Calculated properties

DFT-r2SCAN gives fcc Rh(100) substrate with a thin melt-and-quench TaN coating (layer loading 43 atoms per square nanometre, mean of 2 model structures, 116 Å² cell in plane) (remark: a learned potential made the layer) a mean Rh-Ta bond length between added atoms and substrate of 2.80 Å.